{"compound": "titanium platinum silicide (TiPtSi)", "space_group": "No. 216", "method": "r2SCAN", "volume per atom [Å³/atom]": 17}
{"compound": "HfV3S3Se5", "space_group": "No. 156", "method": "r2SCAN+D3(BJ)", "remark": "without LO-TO splitting", "ω_max(Γ) [cm-1]": 350}
{"compound": "LaBiAl2O6", "space_group": "Imm2", "system": "-3% uniaxial strain along [100]", "method": "PBEsol", "remark": "doubtful: this method may have relaxed the cell to another structure than the given one", "calculated band-gap energy [eV]": 2.9}
{"compound": "barium iridium tin oxide (BaIrSnO6)", "space_group": "No. 149", "method": "PBEsol", "remark": "not the ground state", "magnetic moment per atom [μB/atom]": 0.3}